First-principles data

Formula  Symmetry  Functional  Theoretical VBM–CBM gap [eV]
TiSc4Mg3  P4/mmm  MS-B86bl  0.00
HfSi2S6  P-31m  HSE06+D3(BJ)  1.88